{"compound": "N dangling bond bonded to three Ga in the Al2O3/GaN(0001) interfacial region", "system": "1.1 Å into the GaN from interface 2, the N face, (000-1), of GaN against Al2O3, total charge 0, reaction: among the atoms of N• + H2, a step that breaks N-H and forms N-H", "method": "HISS", "remark": "one path at one site in one model; a more direct path may be much lower; the dangling bond's spin starts on another atom; not checked against measurements", "TS energy referenced to the separated reactants, neutral dangling bond and gas-phase H2 [eV]": 0.80}
{"compound": "bare Si(100), with buckled dimers (p(2×2)) versus amorphous Si3N4 with 4.3 NH2 and 4.3 NH per nm²", "system": "initial uptake of PCl3 with no inhibitor, precursor pressure of 10 Pa", "method": "transition-state theory on HSE06-D3(BJ)//r2SCAN+rVV10 (no better than guessing on published processes)", "remark": "r2SCAN+rVV10 missed its lab check on sticking probabilities; first steps on ideal surfaces, not a film's selectivity; one patch of a glass that a learned potential made; the slab has a lower form; this approach missed its lab check on selectivity; uptake on bare Si may be too high", "common logarithm of the uptake rate on bare Si normalized to that on Si3N4 at 400 °C": 0.8, "common logarithm of the uptake rate on bare Si normalized to that on Si3N4 at 500 °C": 1.2, "common logarithm of the uptake rate on bare Si normalized to that on Si3N4 at 600 °C": 1.5}
{"compound": "interstitial O near the interface of amorphous Al2O3 on amorphous InGaZnO4", "system": "0.5 Å into the amorphous InGaZnO4 from interface 1, bonded to 1 O at charge +2, bonded to 2 Ga + 1 Zn at charge -2", "method": "HSE06", "remark": "one site in one model; this method missed its lab check; includes rebonding", "vertical charge transition level above the VBM of amorphous InGaZnO4 (charge +2 → +1) [eV]": 2.80, "Franck-Condon relaxation energy in charge state +1 after the vertical transition from +2 [eV]": 1.70, "offset ΔQ of the potential energy minima in the configuration coordinate diagram, +2/+1 [amu^½ Å]": 5.8}
{"compound": "H-covered 3C-SiC(001)-2×1", "system": "reaction CH3(g) + H* → CH4(g) (abstraction by a radical) at a surface Si atom, 1.52 nm² supercell", "method": "transition-state theory on RPBE//r2SCAN+rVV10", "remark": "r2SCAN+rVV10 missed its lab check on barriers", "decadic logarithm of the rate per available site in 1/s, from the gas phase over the barrier, at 1 Torr and 1100 °C": 3.2, "decadic logarithm of the rate per available site in 1/s, from the gas phase over the barrier, at 1 Torr and 1350 °C": 3.5, "decadic logarithm of the rate per available site in 1/s, from the gas phase over the barrier, at 1 Torr and 1600 °C": 3.7}
{"compound": "TiN(100) (clean surface)", "system": "O atom (bonded to Ti of the surface; one of 3 alike) of reacted O3 (split into 3 × O (on Ti)), adsorbed at a surface density of 0.86 × 10¹⁴ per cm²", "method": "r2SCAN on r2SCAN+rVV10 geometries", "remark": "other products may be lower", "atoms-in-molecules (AIM) charge on O in the ground state [e]": -0.89, "Bader atomic charge q(O) in the core-hole final state, hole charge counted [e]": -0.59, "gain in QTAIM electron population of the adsorbate due to the core hole (exaggerates the charge transfer)": 0.75}
{"compound": "GeSi3", "space_group": "P-4m2", "system": "Na on Ge's site, an ordered alloy", "method": "r2SCAN with HSE06 band edges", "remark": "this method missed its lab check on levels", "0–0 transition energy for electron capture starting from charge state +1 [eV]": 0.65, "structural relaxation energy after a defect of charge +1 captures an electron [eV]": 0.14, "average phonon energy ⟨ħω⟩ for electron trapping at a defect of charge +1 [meV]": 24, "lower-bound Huang-Rhys factor for capture of an electron by the defect with charge +1": 5.8, "classical electron capture barrier ΔEb (initial charge +1) [eV]": 0.46, "emission linewidth at 300 K for electron capture by the +1 charge state [eV]": 0.21}
{"compound": "gaseous SiEtF", "system": "name: ethylfluorosilicon", "method": "binary-encounter-Bethe (BEB) theory on Hartree-Fock orbitals with an ωB97M-V threshold", "remark": "not checked against measurements", "maximum total electron-impact ionization cross section [Å²]": 9.48, "electron energy at the peak of the ionisation cross section [eV]": 74}
{"compound": "gaseous CrF", "system": "name: chromium monofluoride", "method": "ωB97M-V//ωB97X-D3(BJ)", "Cr 4s weight in the hole orbital created by vertical ionization [%]": 59, "Cr 3d weight in the hole orbital created by vertical ionization [%]": 33, "proportion of the orbital losing an electron on vertical ionization that is not described by the free atoms' occupied shells [%]": 6, "rms radius of the orbital vacated by ionization without geometry relaxation [Å]": 1.6}
{"compound": "the gas-phase dissociative electron attachment e⁻ + Ni(CO)3(py) → Ni(CO)3⁻ + pyridine", "system": "py: pyridine", "method": "B2GP-PLYP-D3(BJ)//ωB97X-D3(BJ)", "remark": "not checked against measurements; the double hybrid and the other functionals disagree; spin-contaminated", "thermodynamic threshold (T = 0 K) [eV]": 0.38}
{"compound": "IrO2 adsorbed on Ir(111)", "method": "r2SCAN+rVV10//rev-vdW-DF2", "remark": "the same calculation in rev-vdW-DF2 missed its lab check", "adsorption energy, with more negative values meaning stronger binding [eV]": -4.63, "energy of formation from Ir(s), H2O(g) and H2(g) [eV]": 2.23}
{"compound": "gas-phase dissociative electron attachment e⁻ + RuCp(allyl) → Ru(allyl)⁻ + Cp", "method": "B2GP-PLYP-D3(BJ)//ωB97X-D3(BJ)", "remark": "not checked against measurements; a ground state's spin is unsure; lacks the spin-orbit correction", "thermodynamic threshold (T = 0 K) [eV]": 4.32}
{"compound": "a-Si3N4 with 4.3 NH2/nm² and 4.3 NH/nm²", "system": "reaction N-H* + RuCpEt(CO)2 → N-RuEt(CO)2* + CpH (RuCpEt(CO)2 = dicarbonyl(cyclopentadienyl)(ethyl)ruthenium) at a full inhibitor layer of acetylacetone (enol) (bound by Hacac + NH2* → C5H7O2* + NH3; 3.4 per nm²), lateral cell area 1.16 nm², under 10 Pa of gas", "method": "transition-state theory on rev-vdW-DF2//r2SCAN+rVV10", "remark": "not checked against measurements; from a constrained structure, not a true saddle; its edge-sharing tetrahedra may be unusually reactive; one patch of a glass that a learned potential made; the final products' energy is unknown; the slab has a lower form; with estimated vibrations", "log10(net TOF / s⁻¹) at 150 °C, without competing reactions": -62.1, "log10(net TOF / s⁻¹) at 250 °C, without competing reactions": -50.6, "log10(net TOF / s⁻¹) at 350 °C, without competing reactions": -42.7}
{"compound": "gas-phase ion-pair formation e⁻ + TiCpCl → TiCp⁺ + Cl⁻ + e⁻", "method": "ωB97M-V//ωB97X-D3(BJ)", "remark": "not checked against measurements", "thermodynamic threshold (T = 0 K) [eV]": 7.37}
{"compound": "CH2C(CH)N* on the Si-terminated hexagonal MoSi2(10-11) surface", "method": "rev-vdW-DF2", "adsorbate C–N bond length [Å]": 1.35}
{"compound": "amorphous HfO2 surface bearing 6.7 OH groups per nm²", "system": "trimethoxy(phenyl)silane adsorbed, lateral cell area 1.19 nm², under 10 Pa of gas", "method": "transition-state theory on rev-vdW-DF2//r2SCAN+rVV10", "remark": "not checked against measurements; includes a surface proton's move; one patch of a glass that a learned potential made", "log10 of the equilibrium fractional coverage by the intact molecule at 250 °C, ignoring reactions": -5.2}
{"compound": "Al6Re", "space_group": "No. 63", "method": "PBEsol + Boltzmann transport", "remark": "the same calculation in r2SCAN missed its lab check", "a-axis electron mean free path at 295 K, ρλ/ρph [nm]": 6.59, "electron mean free path λ along b at 295 K, from the ρλ product and the phonon-limited resistivity [nm]": 6.87, "electron mean free path in the c direction at 295 K, as the ρλ product over the electron-phonon resistivity [nm]": 5.48, "a-axis electron mean free path at 295 K (current-weighted average) [nm]": 7.32, "current-weighted average electronic mean free path in the b direction at 295 K [nm]": 7.82, "λe along c (current-weighted, T = 295 K) [nm]": 6.43}
{"compound": "TaN", "space_group": "P-6m2", "system": "WC-type structure, in biaxial tension in (0001), equal strains in the plane, free along its normal", "method": "GGA-PBEsol", "mean in-plane Cauchy stress at a biaxial strain of 12% [GPa]": 59.8, "mean in-plane Cauchy stress at a biaxial strain of 14% [GPa]": 63.7}
{"compound": "amorphous SiO2 with 4.1 OH groups per square nanometer", "system": "reaction (O)2Hf(NEtMe)2* + H2O → (O)2Hf(NEtMe)(OH)* + HNEtMe (co-reactant's ligand exchange; following O-H* + Hf(NEtMe)4 → O-Hf(NEtMe)3* + HNEtMe and then O-H* + O-Hf(NEtMe)3* → (O)2Hf(NEtMe)2* + HNEtMe; the grafted Hf is bonded to two O of the surface), 1.45 nm² supercell", "method": "transition-state theory on r2SCAN+rVV10", "remark": "this method missed its lab check on barriers; one patch of a glass that a learned potential made; the products lie above the transition state; the reference surface relaxed to a lower form", "log10 of the surface reaction rate constant in s⁻¹, starting from the adsorbed state, at 100 °C": 10.8, "log10 of the surface reaction rate constant in s⁻¹, starting from the adsorbed state, at 200 °C": 11.2, "log10 of the surface reaction rate constant in s⁻¹, starting from the adsorbed state, at 300 °C": 11.4, "log10 of the surface reaction rate constant in s⁻¹, starting from the adsorbed state, at 400 °C": 11.5}
{"compound": "free-standing (111) slab of polar orthorhombic (Pca21) Hf0.5Zr0.5O2 with 8 cation layers", "system": "spontaneous polarization along c, Hf/Zr/Hf/Zr plane sequence, 4 H2O/45 Å² adsorbed on each face, 1 H⁺/45 Å² shifted from the + face to the − face", "method": "r2SCAN+rVV10", "remark": "not checked against measurements", "projection of the mid-slab polar displacement onto its bulk direction, normalized by the bulk magnitude [%]": 105, "abs. IP polar displacement, cations vs. anions, film center [Å]": 0.244, "cation off-centring towards the positive face, measured relative to the anions at the film centre [Å]": 0.178}
{"compound": "pseudomorphic Pt/TiN(111) with 1.0 ML of O substituting for the next N layer", "method": "RPBE", "remark": "the same calculation in r2SCAN+rVV10 missed its lab check on wetting; a layer relaxed to another structure in this method; an idealized termination", "ΔE per atom for adding monolayer 1 from unstrained bulk metal (< 0 for wetting) [eV]": 1.54, "energy cost per atom of growing monolayer 2 from strain-free bulk metal [eV]": 0.14, "first-monolayer wetting energy per unit area relative to the bulk metal (negative = wetting) [J m-2]": 3.20, "Eb(1 ML) = (E_slab + N E_atom − EML/slab)/N [eV]": 3.29}
{"compound": "Er-doped polar orthorhombic Hf0.5Zr0.5O2 (Pca2₁) with Er on 6.25% of cation sites and charge-compensating vacancies on 1.56% of O sites", "system": "(111)-oriented film, ε = -2% (biaxial), one Hf15Zr15Er2O63 special quasirandom structure, monodomain, x1 along the long cell axis, x3 along P referenced to fluorite", "method": "GGA-PBEsol", "remark": "not checked against measurements", "e33 [C/m²]": -1.68, "e31 [C/m²]": -0.79, "e32 [C/m²]": -1.57, "e15 [C/m²]": -0.08, "e24 [C/m²]": 0.78}
{"compound": "TaC (amorphous)", "system": "rapidly cooled from the liquid state", "method": "GGA-PBEsol", "remark": "some light atoms bonded to each other; a learned potential made the glass", "N(EF) [states/(eV atom)]": 0.35, "energy above the Fm-3m crystal [eV/atom]": 0.608}
{"compound": "gas-phase dissociation InMe(OMe) → InMe + OCH3", "method": "CCSD(T)//ωB97X-D3(BJ)", "remark": "not checked against measurements", "bond dissociation energy at 0 K [eV]": 1.86}
{"compound": "a-InGaZnO4 (cooled at 270 K/ps) with interstitial F", "system": "fluoride site at q = -1, bond lengths F–Zn 2.02 and 2.16 Å, F–In 2.22 Å, EF at the CBM, relative to ½F2", "method": "DD-PBE0", "remark": "a learned potential made the glass; not checked against measurements; one site in one model", "formation energy of the defect in the -1 charge state [eV]": -3.51}